Computed values

ordered In0.4Al0.6P0.4As0.6 [No. 160], (11-20) surface plane, 4.1 Å film | DFT-PBEsol | specific surface energy 0.59 J/m²
SnGeSb4Te8 [P2/m], sheet, 2 layers | optB86b-vdW | theoretical direct band gap 0.387 eV
YPbPS [P4/mmm], neutral S interstitial, 32-atom cell | DFT-PBEsol | largest host-atom relaxation distance 0.425 Å
NiCu2 [No. 225], manganese substituting for nickel, 1 in 8 | DFT-r2SCAN | energy of substitution -0.06 eV
monoclinic lithium zirconate, (010) surface plane, 13.6 Å film | DFT-PBE | specific surface energy 2.23 J/m²
delafossite silver aluminate [No. 166], magnesium substituting for aluminum, 1 in 7 | DFT-PBEsol (remark: doubtful: it includes the strain energy of another functional's geometry) | energy of substitution 2.43 eV
cubic titanium carbide, (110) surface plane, 6.1 Å film | DFT-PBE | work function φ 3.66 eV [measured: work function = 3.7 eV ((110) face)]
zirconium nitride (ZrN) [No. 194], neutral zirconium vacancy, 36-atom cell | DFT-PBE | mean outward NN displacement Δr around the defect 0.110 Å | largest host-atom relaxation distance 0.112 Å